1. BiCuO$_3$, (001) surface slab, ≈13-Å-thick layer with the outermost Bi substituted by Sb, indices in the ordered crystal's lattice basis: PBEsol+D3(BJ) ionization potential (IP) 5.98 eV
2. Cu2HgGeSSe3 [Cm], (010) surface, 12.1 Å film: HSE12s E$_{vac}$ − E$_{CBM}$ 4.81 eV
3. CrB-type niobium monoboride (100), film thickness 4.9 Å: PET-OMat-S (machine-learned potential) E$_{surf}$ 3.45 J m-2
4. InLa$_3$Mg$_2$ (110) [P4/mmm], film thickness 8.3 Å: DFT (r2SCAN) nearest-neighbor distance averaged over all atoms 3.351 angstrom, film thickness (nucleus to nucleus) 5.588 angstrom, min. internuclear distance 3.295 angstrom